DFT results

HSE12s gives a (10-10)-oriented surface of trigonal Cd6SSe5 (P31m) (thickness t = 6.4 Å) a calculated min. direct gap of 2.692 eV.
DD-r2SCANH predicts that Li2SrCaMg2Si2N6 (C2) has a calculated E_g of 4.99 eV.
DFT (PBEsol) predicts that a neutral lanthanum-site vacancy in monoclinic Li2LaBiSe4 (P2/m) (32-atom host supercell, chemical potentials taken from the elemental phases) has a defect formation enthalpy ΔH_f of 7.90 eV.
DFT (PBEsol) predicts that the (100) surface of Y2IrNiAl (Imm2) (6.2 Å film) has a density of states within about 0.2 eV of the Fermi energy of 0.688 states/eV per atom.